Computed values

We ran r²SCAN on S at the Σ13 (431)[-111] symmetric tilt grain boundary in fcc Cu (substituting for Cu, 1.02 solute atoms per nm²) and found that its minimum S-Cu distance is 2.25 angstrom, its Q_Bader of solute S is -0.79 e and its increase in normal expansion over the pure, solute-free grain boundary is 0.02 angstrom.